{"formula": "Y25Sb5Se19Cl", "sg": "C2", "xc": "DFT-r2SCAN", "lattice constant a [Å]": 13.78, "lattice constant b [Å]": 20.61, "lattice constant c [Å]": 10.16}
{"formula": "Cu2HgBr3I", "sg": "Cm", "xc": "DFT-r2SCAN", "lattice constant a [Å]": 8.122, "lattice constant b [Å]": 8.188, "lattice constant c [Å]": 7.214}
{"formula": "HfZr2TiS8", "sg": "P3m1", "xc": "r2SCAN+D3(BJ)", "lattice constant a [Å]": 3.603, "lattice constant c [Å]": 23.24}
{"formula": "HoAgTe2", "sg": "P-421m", "expt.": "HoAgTe2 (trigonal, CuScS2 type, P3m1): density = 7.8 g/cm³ (X-ray)", "xc": "DFT-PBEsol", "lattice constant a [Å]": 6.964, "lattice constant c [Å]": 4.673, "density [g/cm³]": 7.737, "mean distance to the nearest neighbour [Å]": 2.879, "shortest distance between two atoms [Å]": 2.848}
{"formula": "YPt6Ga", "sg": "P4/mmm", "xc": "DFT-r2SCAN", "lattice constant a [Å]": 4.039, "lattice constant c [Å]": 7.887}
{"formula": "ZnAs2", "sg": "P43212", "case": "aluminum substitutional on zinc (Al_{Zn}), site fraction 1/16", "xc": "DFT-r2SCAN", "lattice constant a [Å]": 5.390, "lattice constant c [Å]": 19.30, "mean distance from the doped site to its 4 nearest neighbours [Å]": 2.482, "change in volume per atom [%]": 0.216}
{"formula": "Mn6CN2", "sg": "P-31m", "xc": "DFT-PBEsol", "lattice constant a [Å]": 4.722, "lattice constant c [Å]": 4.341, "density [g/cm³]": 7.322, "mean distance to the nearest neighbour [Å]": 1.911, "shortest distance between two atoms [Å]": 1.909}
{"formula": "Ti4TaRu3Al2", "sg": "P4mm", "xc": "DFT-r2SCAN", "lattice constant a [Å]": 3.048, "lattice constant c [Å]": 16.45}
{"formula": "BaSrRhGe", "sg": "R3m", "case": "magnesium substitutional on strontium (Mg_{Sr}), site fraction 1/7", "xc": "DFT-r2SCAN", "lattice constant a [Å]": 4.327, "lattice constant c [Å]": 25.69, "mean distance from the doped site to its 6 nearest neighbours [Å]": 2.841, "change in volume per atom [%]": -1.473}
{"formula": "ordered CdS0.125Se0.875", "sg": "P3m1", "xc": "DFT-r2SCAN", "lattice constant a [Å]": 4.318, "lattice constant c [Å]": 28.16}
{"formula": "naquite (FeSi)", "case": "indium substitutional on iron (In_{Fe}), site fraction 1/16", "xc": "DFT-PBEsol", "lattice constant a [Å]": 4.456, "mean distance from the doped site to its 13 nearest neighbours [Å]": 2.654, "change in volume per atom [%]": 3.646}
{"formula": "InMnF3", "sg": "Ama2", "xc": "DFT-HSE06", "remark": "not the ground state", "lattice constant a [Å]": 4.044, "lattice constant b [Å]": 14.11, "lattice constant c [Å]": 7.164, "density [g/cm³]": 3.684, "mean distance to the nearest neighbour [Å]": 2.064, "shortest distance between two atoms [Å]": 1.981}
{"formula": "CrAg3Se4", "sg": "P-43m", "xc": "DFT-r2SCAN", "lattice constant a [Å]": 6.208}
{"formula": "LaCoC2", "sg": "P41", "case": "aluminum substitutional on cobalt (Al_{Co}), with 12.5% aluminum", "xc": "DFT-r2SCAN", "lattice constant a [Å]": 3.873, "lattice constant c [Å]": 14.57, "mean distance from the doped site to its 4 nearest neighbours [Å]": 2.065, "change in volume per atom [%]": 1.219}
{"formula": "ScGeTe3", "sg": "P21/m", "xc": "r2SCAN+rVV10", "lattice constant a [Å]": 7.329, "lattice constant b [Å]": 3.948, "lattice constant c [Å]": 10.24, "density [g/cm³]": 5.611, "mean distance to the nearest neighbour [Å]": 2.784, "β of the conventional cell [°]": 91.66}
{"formula": "YCu2O4", "sg": "C2/c", "case": "nickel substitutional on copper (Ni_{Cu}), site fraction 1/8", "xc": "DFT-r2SCAN", "lattice constant a [Å]": 7.897, "lattice constant b [Å]": 9.539, "lattice constant c [Å]": 5.591, "mean distance from the doped site to its 4 nearest neighbours [Å]": 1.851, "change in volume per atom [%]": -0.413}